Relaxed structures from a DFT study of these cases:
- an O vacancy with added 2 H near the interface of orthorhombic Hf0.5Zr0.5O2(100) on amorphous SiO2
- an O vacancy near the interface of orthorhombic Hf0.5Zr0.5O2(100) on amorphous SiO2

They can include metastable forms and reference structures, such as a clean host or a free molecule. Learned potentials proposed many of the starting structures, and made any amorphous part.

A periodic cell (H2Hf25O173Si37Zr25, charge +4), relaxed in r2SCAN:
262
Lattice="11.3069 0 0 0.0483 11.343 0 0 0 25.8547" pbc="T T T"
O 11.139 10.344 0.002
O 6.679 1.134 0.184
O 2.832 6.059 0.162
O 4.915 7.718 0.18
O 9.255 1.924 0.301
O 0.267 6.79 0.314
O 7.229 8.874 0.281
O 2.41 10.954 0.33
O 4.834 4.143 0.543
Hf 1.041 4.972 0.821
Zr 2.441 1.859 0.882
Zr 9.1 4.146 0.905
Hf 3.525 9.324 0.954
Zr 11.282 8.655 1.109
Zr 4.62 5.949 1.239
Zr 6.816 10.747 1.247
Hf 10.462 0.652 1.395
Hf 5.917 2.8 1.419
Hf 8.239 7.451 1.397
O 8.785 10.754 1.743
O 4.241 1.625 1.816
O 10.895 3.709 1.806
O 1.854 8.474 1.854
O 6.543 6.283 1.985
O 2.004 3.457 2.406
O 0.925 1.131 2.455
O 7.693 3.387 2.493
O 9.945 7.965 2.525
O 5.38 10.126 2.457
O 8.912 5.651 2.563
O 4.207 7.955 2.621
O 11.06 10.273 2.645
O 3.293 5.645 2.687
O 6.491 1.075 2.769
O 0.752 6.117 2.922
O 7.524 8.65 3.044
O 3.022 10.746 3.027
O 9.768 1.626 3.125
O 5.307 3.998 3.211
Zr 2.421 7.4 3.529
Zr 4.591 0.526 3.618
Zr 0.208 2.857 3.594
Zr 7.125 5.158 3.628
Zr 9.297 9.766 3.666
Hf 3.283 4.052 3.895
Hf 7.941 1.842 4.043
Hf 10.368 6.311 3.95
Hf 5.667 8.624 3.954
Hf 1.26 10.929 3.953
O 3.467 1.998 4.47
O 10.301 4.249 4.519
O 1.24 8.821 4.47
O 8.101 11.127 4.544
O 5.918 6.52 4.802
H 5.302 4.146 4.939
O 0.509 1.312 5.049
O 9.64 8.132 5.006
O 2.742 5.837 5.12
O 5.099 10.341 5.067
O 1.655 3.587 5.228
O 7.259 3.61 5.162
O 8.507 5.865 5.205
O 3.884 8.142 5.171
O 10.731 10.411 5.255
O 6.188 1.309 5.364
O 4.716 4.225 5.729
O 0.182 6.535 5.704
O 6.981 8.825 5.744
O 2.486 11.097 5.723
O 9.155 2.042 5.8
Zr 4.355 6.443 6.196
Zr 0.142 8.661 6.24
Zr 2.326 1.821 6.293
Zr 9.083 4.093 6.307
Zr 6.883 10.902 6.296
Hf 8.308 7.504 6.423
Hf 10.401 0.642 6.605
Hf 3.677 9.727 6.617
Hf 1.307 5.135 6.672
Hf 5.954 2.78 6.799
O 1.985 8.536 7.098
O 10.876 4.065 7.228
O 8.704 10.764 7.181
O 4.158 1.758 7.254
O 0.853 1.142 7.614
O 9.933 7.948 7.611
O 3.115 5.636 7.674
O 5.464 10.221 7.738
O 7.688 3.408 7.85
O 8.413 5.844 7.811
O 4.334 7.937 7.756
O 11.104 10.233 7.815
O 1.963 3.401 7.938
O 6.563 1.152 8.019
O 7.509 8.425 8.317
O 9.805 1.681 8.448
O 5.252 4.049 8.351
O 0.738 6.273 8.355
O 3.109 10.788 8.388
Zr 2.492 7.431 8.871
Zr 9.353 9.799 8.908
Zr 4.775 0.639 9.049
Zr 0.185 2.866 8.998
H 7.81 7.8 8.994
Zr 6.926 5.061 9.153
Hf 10.194 6.372 9.187
Hf 1.268 10.845 9.178
Hf 5.585 8.757 9.342
Hf 8.017 1.866 9.444
Hf 3.405 4.031 9.357
O 5.771 6.628 9.529
O 1.209 8.77 9.619
O 10.248 4.337 9.807
O 3.558 1.99 10.017
O 8.302 11.225 9.965
O 0.652 1.221 10.146
O 2.734 5.811 10.242
O 9.571 8.141 10.171
O 3.893 8.171 10.434
O 10.755 10.383 10.383
O 5.067 10.467 10.38
O 7.338 3.635 10.534
O 8.434 5.947 10.462
O 1.617 3.554 10.631
O 6.22 1.409 10.664
O 7.011 8.924 10.858
O 4.763 4.333 10.975
O 11.299 6.535 10.987
O 2.252 10.842 11.129
O 9.224 2.178 11.195
Zr 4.443 6.399 11.436
Zr 0.189 8.648 11.468
Zr 2.204 1.549 11.576
Zr 9.077 4.273 11.611
Hf 10.072 0.391 11.749
Zr 6.762 10.916 11.76
Hf 1.251 5.28 11.878
Hf 8.258 7.569 11.862
O 6.378 6.42 12.108
Hf 5.918 3.022 12.194
O 1.906 8.212 12.223
Hf 3.39 9.568 12.374
O 10.908 3.991 12.533
O 8.507 11.077 12.6
O 0.319 1.478 12.659
O 3.054 5.801 12.834
O 9.916 8.191 12.861
O 3.526 0.912 12.965
O 8.767 5.836 13.038
O 11.035 10.3 12.967
O 4.612 7.801 13.108
O 6.125 1.254 13.189
O 5.233 10.364 13.183
O 1.917 3.281 13.286
O 7.452 3.838 13.271
Si 0.308 2.873 13.47
Si 6.095 7.292 13.536
O 7.275 8.354 13.469
O 4.514 3.415 13.552
O 0.841 5.883 13.766
Si 4.839 0.486 13.86
Si 10.369 9.252 14.05
Si 7.792 5.193 14.209
O 2.683 9.877 14.169
Si 2.32 6.133 14.343
Si 3.173 3.502 14.429
O 6.455 6.086 14.584
O 0.346 8.644 14.792
O 11.017 2.687 14.895
O 9.225 9.581 15.127
O 2.913 4.891 15.19
O 2.614 7.462 15.175
Si 1.891 8.919 15.207
O 4.774 0.67 15.463
O 2.866 2.321 15.477
O 8.651 5.009 15.536
O 0.359 0.278 15.963
Si 11.046 1.744 16.228
Si 4.098 1.835 16.42
O 9.522 7.354 16.446
O 5.033 3.171 16.542
O 9.493 1.544 16.608
Si 9.216 8.941 16.651
O 1.796 9.545 16.697
Si 9.414 5.777 16.773
O 10.802 4.99 17.037
Si 0.558 10.494 17.153
O 0.541 2.613 17.322
O 7.482 3.078 17.29
O 7.793 9.157 17.431
O 10.471 9.674 17.386
Si 6.036 3.597 17.758
O 3.654 1.4 17.908
Si 8.669 2.163 17.858
Si 11.072 3.796 18.124
O 6.112 5.17 18.154
O 8.657 5.587 18.164
O 0.884 11.322 18.496
O 8.019 0.953 18.688
O 9.716 3.086 18.694
Si 7.073 8.932 18.906
Si 7.338 5.826 19.035
O 5.556 2.758 19.05
O 5.456 9.085 19.174
O 0.654 4.325 19.334
O 7.301 7.398 19.311
Si 4.252 1.86 19.368
O 1.229 6.919 19.68
O 7.79 9.968 19.918
Si 8.428 0.08 19.981
Si 0.299 10.968 19.963
O 0.517 9.393 20.117
O 10.058 11.299 20.05
O 4.716 0.549 20.16
O 3.285 2.679 20.398
Si 1.13 5.449 20.355
O 3.062 8.741 20.38
O 7.476 5.08 20.455
Si 1.531 8.248 20.562
Si 4.668 8.805 20.583
O 2.597 5.13 20.928
O 0.989 0.485 21.099
O 5.065 4.42 21.167
O 7.98 0.896 21.282
O 5.166 7.447 21.331
Si 3.562 3.95 21.395
Si 4.683 0.155 21.731
Si 6.56 4.634 21.7
O 0.146 5.526 21.653
O 5.032 9.925 21.707
O 1.105 7.93 22.108
O 7.158 3.264 22.292
O 3.256 0.43 22.392
Si 7.211 1.667 22.428
Si 1.685 0.678 22.514
O 5.74 1.026 22.592
Si 0.423 6.628 22.801
O 6.457 5.775 22.861
Si 5.443 7.038 22.866
O 3.401 3.714 23.01
O 1.403 2.151 23.138
O 1.186 10.956 23.634
O 4.057 6.728 23.653
O 10.365 6.815 23.658
O 6.171 8.239 23.728
O 8.066 1.43 23.804
O 1.546 6.194 23.89
Si 2.529 2.876 24.07
Si 2.775 6.962 24.622
O 3.336 1.779 24.951
Si 10.132 6.488 25.227
O 2.591 8.495 25.152
Si 5.884 8.729 25.209
Si 1.098 11.155 25.204
Si 7.88 1.952 25.279
O 1.872 3.605 25.438
O 10.622 4.812 25.466
O 5.202 10.152 25.626
O 7.39 3.452 25.689
O 0.578 1.28 25.772
O 8.597 5.949 25.829
O 9.646 8.046 25.83

A periodic cell (H2Hf25O173Si37Zr25, charge +3, net moment 1 μB), relaxed in r2SCAN:
262
Lattice="11.3069 0 0 0.0483 11.343 0 0 0 25.8547" pbc="T T T"
O 9.678 8.033 0
O 11.18 10.313 0.034
O 6.738 1.077 0.146
O 2.856 6.033 0.198
O 4.948 7.663 0.209
O 7.26 8.852 0.245
O 9.309 1.895 0.263
O 0.296 6.781 0.341
O 4.871 4.123 0.401
O 2.446 10.934 0.36
Zr 9.141 4.123 0.85
Zr 2.44 1.872 0.915
Hf 1.072 4.962 0.856
Hf 3.554 9.299 0.978
Zr 11.294 8.639 1.162
Zr 6.846 10.707 1.245
Hf 5.918 2.771 1.322
Zr 4.654 5.857 1.262
Hf 10.483 0.643 1.415
Hf 8.241 7.429 1.385
O 8.811 10.761 1.745
O 4.26 1.612 1.775
O 10.924 3.695 1.795
O 6.596 6.225 1.89
O 1.867 8.473 1.877
O 7.732 3.325 2.394
O 2.05 3.474 2.423
O 5.344 10.153 2.417
O 0.949 1.139 2.467
O 8.95 5.616 2.527
O 4.204 7.972 2.643
O 9.918 7.962 2.561
O 6.505 1.061 2.738
O 3.327 5.649 2.747
O 11.068 10.264 2.675
O 5.33 4.007 3.007
O 0.737 6.153 2.96
O 7.49 8.704 2.966
O 9.8 1.63 3.12
O 3.026 10.773 3.067
Zr 7.162 5.018 3.509
Zr 4.608 0.563 3.606
Zr 0.277 2.888 3.59
Zr 2.435 7.39 3.567
Zr 9.293 9.75 3.689
Hf 5.648 8.711 3.927
Hf 7.966 1.806 4.016
Hf 3.437 4.088 4.013
Hf 10.338 6.339 3.982
Hf 1.267 10.935 3.977
O 3.501 2.023 4.48
O 10.297 4.281 4.498
O 5.863 6.521 4.531
O 1.26 8.825 4.511
O 8.083 11.11 4.537
O 0.524 1.331 5.044
O 7.303 3.572 5.047
O 9.608 8.154 5.069
O 5.074 10.382 5.05
O 1.672 3.602 5.234
O 2.705 5.865 5.164
O 8.383 5.908 5.189
O 3.948 8.117 5.227
H 6.527 6.509 5.255
O 10.73 10.429 5.264
O 6.189 1.321 5.353
O 4.68 4.315 5.728
O 0.133 6.538 5.747
O 6.946 8.789 5.673
O 9.172 2.048 5.772
O 2.469 11.104 5.753
Zr 9.102 4.115 6.247
Zr 2.297 1.848 6.3
Zr 4.357 6.376 6.281
Zr 0.126 8.685 6.263
Zr 6.867 10.916 6.303
Hf 10.386 0.662 6.614
Hf 8.271 7.554 6.585
Hf 3.653 9.721 6.615
Hf 5.846 2.906 6.657
Hf 1.299 5.151 6.69
O 1.985 8.529 7.13
O 4.135 1.796 7.217
O 10.904 4.011 7.185
O 8.699 10.832 7.168
O 0.835 1.166 7.627
O 7.64 3.454 7.723
O 3.11 5.674 7.743
O 9.966 7.991 7.677
O 5.41 10.259 7.687
O 8.664 5.787 7.797
O 11.071 10.252 7.827
O 4.356 7.918 7.858
O 6.528 1.194 7.993
O 1.969 3.425 7.96
O 7.53 8.576 8.298
O 9.774 1.735 8.444
O 5.25 4.05 8.415
O 0.74 6.277 8.387
O 3.076 10.815 8.396
H 5.065 6.588 8.814
Zr 2.472 7.479 8.93
Zr 9.253 9.767 8.907
Zr 4.748 0.695 8.994
Zr 0.169 2.898 8.99
Zr 7.066 5.056 8.975
Hf 10.199 6.439 9.211
Hf 1.225 10.872 9.176
Hf 5.728 8.849 9.306
Hf 7.964 1.872 9.388
Hf 3.402 4.046 9.398
O 5.706 6.58 9.546
O 1.181 8.802 9.643
O 10.251 4.369 9.809
O 3.528 2.006 10.02
O 8.243 11.258 9.96
O 0.627 1.245 10.154
O 9.606 8.172 10.244
O 2.721 5.851 10.289
O 5.142 10.523 10.296
O 7.331 3.672 10.43
O 8.389 5.98 10.412
O 10.711 10.41 10.387
O 3.958 8.203 10.489
O 6.188 1.476 10.671
O 1.596 3.579 10.656
O 7.024 8.974 10.909
O 11.286 6.55 11.035
O 4.681 4.343 11.061
O 2.24 10.853 11.146
O 9.184 2.201 11.179
Zr 4.373 6.425 11.534
Zr 0.148 8.686 11.486
Zr 2.18 1.568 11.577
Zr 9.058 4.28 11.555
Hf 10.048 0.425 11.737
Zr 6.75 10.985 11.743
Hf 8.247 7.59 11.846
Hf 1.217 5.293 11.913
O 6.343 6.479 12.081
Hf 5.88 3.048 12.18
O 1.889 8.194 12.217
Hf 3.358 9.554 12.366
O 10.873 3.997 12.542
O 8.491 11.115 12.604
O 0.294 1.491 12.667
O 3.007 5.801 12.906
O 9.897 8.201 12.891
O 3.493 0.953 12.981
O 8.75 5.839 12.995
O 11.009 10.321 12.977
O 5.195 10.385 13.135
O 6.097 1.274 13.19
O 7.438 3.844 13.23
O 4.59 7.796 13.201
O 1.896 3.288 13.303
Si 0.285 2.885 13.474
Si 6.097 7.306 13.548
O 7.285 8.35 13.499
O 4.507 3.419 13.599
Si 4.81 0.497 13.844
O 0.791 5.867 13.821
Si 10.346 9.274 14.061
Si 7.794 5.189 14.17
O 2.672 9.859 14.18
Si 2.264 6.114 14.407
Si 3.151 3.494 14.45
O 6.456 6.066 14.561
O 0.324 8.672 14.811
O 11.019 2.695 14.911
O 9.21 9.601 15.149
O 2.867 4.867 15.241
O 2.563 7.446 15.229
Si 1.873 8.919 15.223
O 4.754 0.65 15.454
O 2.841 2.303 15.492
O 8.664 5.003 15.495
O 0.352 0.276 15.982
Si 11.043 1.744 16.232
Si 4.08 1.807 16.417
O 9.522 7.348 16.441
O 5.011 3.147 16.549
O 9.486 1.545 16.597
Si 9.404 5.766 16.747
Si 9.211 8.934 16.655
O 1.787 9.547 16.716
O 10.788 4.981 17.042
Si 0.547 10.49 17.17
O 0.527 2.606 17.343
O 7.466 3.059 17.284
O 7.785 9.129 17.436
O 10.46 9.667 17.404
Si 8.657 2.147 17.847
Si 6.018 3.573 17.756
O 3.652 1.365 17.911
Si 11.05 3.789 18.134
O 8.623 5.569 18.124
O 6.086 5.146 18.154
O 0.873 11.315 18.518
O 8.025 0.914 18.66
O 9.691 3.076 18.694
Si 7.069 8.901 18.91
Si 7.323 5.798 19.022
O 5.553 2.728 19.051
O 5.455 9.056 19.18
O 7.295 7.367 19.32
Si 4.25 1.829 19.369
O 0.62 4.319 19.352
O 1.233 6.901 19.688
O 7.79 9.939 19.917
Si 8.423 0.055 19.966
Si 0.293 10.946 19.984
O 0.514 9.369 20.121
O 10.051 11.273 20.066
O 4.724 0.523 20.166
O 3.283 2.647 20.397
O 7.474 5.036 20.433
Si 1.132 5.433 20.367
O 3.065 8.732 20.37
Si 1.538 8.232 20.565
Si 4.668 8.781 20.592
O 2.607 5.099 20.908
O 0.976 0.45 21.132
O 7.954 0.887 21.244
O 5.067 4.381 21.17
O 5.151 7.419 21.339
Si 3.561 3.917 21.397
Si 4.688 0.133 21.739
Si 6.565 4.602 21.691
O 0.171 5.517 21.679
O 5.038 9.901 21.712
O 1.138 7.918 22.116
O 7.166 3.237 22.29
O 3.259 0.41 22.389
Si 7.218 1.64 22.422
Si 1.688 0.651 22.541
O 5.747 1.001 22.6
O 6.477 5.751 22.84
Si 0.46 6.623 22.824
Si 5.449 7.003 22.872
O 3.389 3.689 23.008
O 1.402 2.128 23.15
O 4.08 6.671 23.671
O 10.405 6.832 23.672
O 6.17 8.205 23.727
O 1.214 10.927 23.665
O 8.108 1.381 23.766
O 1.58 6.182 23.908
Si 2.528 2.857 24.086
Si 2.812 6.931 24.656
O 3.334 1.762 24.962
Si 7.933 1.904 25.247
Si 10.173 6.486 25.239
O 2.638 8.467 25.162
Si 5.89 8.681 25.217
Si 1.137 11.128 25.24
O 1.878 3.599 25.447
O 10.673 4.809 25.452
O 7.438 3.409 25.616
O 5.212 10.106 25.622
O 0.607 1.255 25.786
O 8.634 5.936 25.796

A periodic cell (H2Hf25O173Si37Zr25, charge +3, net moment 1 μB), relaxed in r2SCAN:
262
Lattice="11.3069 0 0 0.0483 11.343 0 0 0 25.8547" pbc="T T T"
O 11.177 10.315 0.021
O 6.729 1.091 0.148
O 2.855 6.031 0.183
O 4.933 7.673 0.208
O 9.302 1.893 0.283
O 0.305 6.776 0.325
O 7.252 8.843 0.279
O 4.868 4.116 0.43
O 2.446 10.932 0.357
Zr 2.459 1.86 0.909
Zr 9.12 4.125 0.914
Hf 1.073 4.958 0.86
Hf 3.554 9.299 0.996
Zr 11.305 8.631 1.136
Zr 6.84 10.72 1.242
Zr 4.65 5.867 1.256
Hf 10.489 0.635 1.411
Hf 5.936 2.784 1.354
Hf 8.251 7.418 1.404
O 8.809 10.74 1.747
O 4.277 1.593 1.783
O 10.927 3.693 1.812
O 6.58 6.238 1.912
O 1.871 8.459 1.88
O 7.718 3.345 2.435
O 2.061 3.449 2.422
O 5.383 10.117 2.441
O 0.964 1.115 2.46
O 9.954 7.947 2.543
O 8.915 5.624 2.579
O 4.209 7.959 2.648
O 6.523 1.049 2.739
O 3.318 5.628 2.723
O 11.076 10.257 2.665
O 0.759 6.116 2.937
O 5.33 3.997 3.048
O 7.53 8.651 3.031
O 3.045 10.735 3.048
O 9.809 1.62 3.116
Zr 4.629 0.528 3.603
Zr 0.299 2.864 3.582
Zr 7.08 5.117 3.623
Zr 2.449 7.369 3.565
Zr 9.3 9.745 3.674
Hf 7.974 1.833 4.002
Hf 3.447 4.068 3.995
Hf 10.366 6.302 3.959
Hf 5.676 8.621 3.963
Hf 1.285 10.907 3.96
O 3.497 1.986 4.465
O 10.348 4.244 4.506
O 1.257 8.806 4.496
O 8.107 11.116 4.548
O 5.906 6.556 4.628
O 0.534 1.3 5.039
O 9.623 8.115 5.027
O 7.323 3.577 5.078
O 5.106 10.357 5.072
O 1.693 3.58 5.238
O 2.758 5.842 5.153
O 8.494 5.847 5.201
O 3.934 8.124 5.227
O 6.187 1.331 5.33
O 10.732 10.398 5.265
O 4.688 4.272 5.727
O 0.181 6.525 5.729
O 2.489 11.08 5.742
O 9.185 2.025 5.774
O 6.976 8.825 5.767
Zr 4.494 6.365 6.192
Zr 0.135 8.647 6.241
Zr 2.325 1.821 6.281
Zr 9.143 4.083 6.252
Zr 6.881 10.943 6.286
Hf 8.264 7.462 6.445
Hf 10.414 0.646 6.588
Hf 3.69 9.712 6.61
Hf 5.874 2.905 6.652
Hf 1.37 5.138 6.667
O 1.987 8.553 7.123
O 4.157 1.751 7.209
O 10.941 4.014 7.193
O 8.698 10.797 7.198
O 0.855 1.155 7.61
O 9.903 7.998 7.63
O 7.67 3.438 7.742
O 3.166 5.663 7.736
O 5.467 10.255 7.745
O 8.658 5.784 7.8
O 4.362 7.936 7.84
O 11.11 10.244 7.816
O 6.563 1.186 7.983
O 1.997 3.411 7.957
O 9.799 1.715 8.44
O 5.256 3.95 8.45
O 0.75 6.287 8.352
O 7.475 8.398 8.368
O 3.12 10.803 8.403
H 5.091 6.601 8.77
Zr 2.478 7.459 8.874
Zr 9.36 9.82 8.891
Zr 4.775 0.729 8.99
Zr 0.189 2.895 8.972
Zr 7.039 5.046 8.951
H 7.813 7.838 9.084
Hf 10.214 6.43 9.176
Hf 1.274 10.859 9.167
Hf 7.985 1.88 9.38
Hf 3.406 4.064 9.385
Hf 5.564 8.894 9.379
O 5.673 6.579 9.553
O 1.182 8.78 9.634
O 10.254 4.38 9.8
O 3.548 2.011 10.047
O 8.3 11.257 9.988
O 0.673 1.244 10.122
O 9.562 8.184 10.195
O 2.702 5.86 10.287
O 7.329 3.674 10.435
O 8.365 6.006 10.386
O 10.745 10.417 10.374
O 5.063 10.569 10.374
O 3.912 8.22 10.479
O 1.591 3.58 10.647
O 6.221 1.467 10.652
O 6.981 8.968 10.876
O 11.274 6.565 11.021
O 4.678 4.369 11.066
O 2.205 10.841 11.143
O 9.193 2.214 11.171
Zr 9.048 4.295 11.534
Zr 4.348 6.436 11.53
Zr 0.178 8.69 11.48
Zr 2.175 1.561 11.567
Hf 10.013 0.418 11.72
Zr 6.744 10.985 11.754
Hf 1.201 5.289 11.893
Hf 8.237 7.596 11.852
Hf 5.875 3.057 12.148
O 6.323 6.496 12.076
O 1.895 8.238 12.249
Hf 3.35 9.627 12.429
O 10.858 4.001 12.53
O 0.268 1.489 12.628
O 8.475 11.125 12.629
O 2.987 5.803 12.898
O 9.892 8.21 12.868
O 3.464 0.822 12.979
O 8.731 5.85 12.981
O 10.996 10.328 12.965
O 6.069 1.28 13.159
O 7.411 3.858 13.223
O 4.57 7.815 13.194
O 5.238 10.365 13.189
O 1.877 3.259 13.292
Si 0.259 2.873 13.45
Si 6.077 7.325 13.538
O 7.274 8.364 13.483
O 4.466 3.367 13.56
O 0.773 5.86 13.804
Si 4.815 0.488 13.855
Si 10.334 9.28 14.048
Si 7.773 5.201 14.161
O 2.667 9.859 14.243
Si 3.129 3.474 14.436
Si 2.242 6.104 14.399
O 6.44 6.087 14.553
O 0.304 8.671 14.804
O 10.993 2.674 14.886
O 9.193 9.603 15.132
O 2.852 4.85 15.22
O 2.532 7.427 15.241
Si 1.846 8.901 15.252
O 4.77 0.667 15.461
O 2.834 2.289 15.489
O 8.644 5.016 15.485
O 0.338 0.27 15.978
Si 11.029 1.741 16.22
Si 4.078 1.817 16.421
O 9.496 7.359 16.432
O 5.001 3.162 16.546
O 9.475 1.545 16.597
Si 9.18 8.945 16.644
Si 9.387 5.777 16.738
O 1.741 9.522 16.745
O 10.775 4.994 17.021
Si 0.513 10.493 17.176
O 0.519 2.62 17.313
O 7.459 3.066 17.28
O 7.751 9.142 17.418
O 10.418 9.682 17.402
Si 8.652 2.157 17.848
Si 6.013 3.584 17.752
O 3.654 1.372 17.914
Si 11.048 3.803 18.113
O 6.08 5.158 18.146
O 8.616 5.575 18.12
O 0.834 11.336 18.513
O 8.025 0.932 18.672
O 9.692 3.089 18.683
Si 7.048 8.914 18.9
O 5.551 2.742 19.047
Si 7.315 5.81 19.017
O 5.436 9.067 19.183
O 0.625 4.335 19.325
O 7.285 7.38 19.303
Si 4.253 1.838 19.373
O 1.234 6.911 19.685
O 7.777 9.949 19.903
Si 8.411 0.062 19.975
Si 0.28 10.957 19.987
O 0.517 9.381 20.105
O 10.037 11.273 20.091
O 4.735 0.537 20.17
O 3.282 2.655 20.398
O 7.465 5.055 20.431
Si 1.128 5.439 20.357
O 3.058 8.736 20.397
Si 1.527 8.24 20.57
Si 4.663 8.793 20.603
O 2.599 5.103 20.905
O 0.973 0.461 21.127
O 5.061 4.396 21.167
O 7.936 0.886 21.255
O 5.162 7.434 21.345
Si 3.557 3.926 21.399
Si 4.689 0.146 21.744
Si 6.559 4.616 21.691
O 0.162 5.516 21.664
O 5.041 9.915 21.718
O 1.094 7.928 22.111
O 7.162 3.25 22.282
O 3.255 0.42 22.38
Si 7.211 1.654 22.432
Si 1.685 0.662 22.537
O 5.739 1.018 22.612
O 6.472 5.76 22.844
Si 0.442 6.617 22.819
Si 5.451 7.017 22.88
O 3.389 3.696 23.009
O 1.4 2.138 23.148
O 4.074 6.694 23.668
O 10.387 6.795 23.673
O 6.179 8.211 23.742
O 1.215 10.934 23.659
O 8.106 1.409 23.775
O 1.578 6.19 23.889
Si 2.528 2.86 24.087
Si 2.801 6.942 24.652
O 3.336 1.757 24.951
Si 10.167 6.465 25.247
O 2.619 8.473 25.171
Si 5.893 8.685 25.233
Si 1.139 11.13 25.235
Si 7.932 1.919 25.26
O 1.885 3.595 25.45
O 10.662 4.797 25.482
O 7.439 3.421 25.646
O 5.217 10.113 25.631
O 0.611 1.256 25.786
O 8.63 5.922 25.83
O 9.674 8.018 25.848
